| Compound | Space group | Method | Result |
|---|---|---|---|
| rhombohedral Cs2Ag3BH4 | No. 160 | r2SCAN+rVV10, from the optical spectrum | ωp,intra 4.20 eV |
| tetragonal CaNiBN | No. 129 | r2SCAN+rVV10 | magnetic moment 0.00 μB per atom |
| rhombohedral Ru2Ir7C | No. 160 | DFT-r2SCAN | volumetric mass density 19.56 g/cc; energy relative to competing phases 120 meV atom⁻¹; atomization energy per atom 6.92 eV per atom; DOS(EF) 0.80 per eV per atom |
| monoclinic SrSc2Se4 | No. 10 | r2SCAN, of the electrons alone, at long wavelengths | linear birefringence 0.424; index of refraction (n) 2.551 |
| hexagonal Zr5Tl3Sn | No. 193 | DFT-r2SCAN | formation energy -0.26 eV per atom |
| cubic YTh3C3O | No. 221 | linear response in PBEsol | total EPC strength 0.69 |
| orthorhombic Na2AuBi | No. 63 | DFT-r2SCAN | computed VBM–CBM gap 0.56 eV |
| Th2ZrH6 | P-62m | DFT-r2SCAN | formation energy -0.39 eV per atom |